Computed values

formula; space group; theory; C44 [GPa]; polycrystalline Poisson's ratio ν (Hill average); longitudinal sound velocity v_l (polycrystalline) [km/s]; S-wave velocity of the polycrystalline material [km/s]; Θ_D (elastic) [K]
Y2C; R-3m; CHGNet 0.3.0 (machine-learned potential); 2.44; 0.380; 3.458; 1.519; 177.8